DFT results

TASK predicts that Al2PAs in P3m1 (+2.4% biaxial strain in the (0001) plane, other dimensions held) has a computed minimum direct energy gap of 3.023 eV.
r²SCAN gives InSbO3 in Pna2_1 a cell volume per atom of 17.7 Å^3/atom.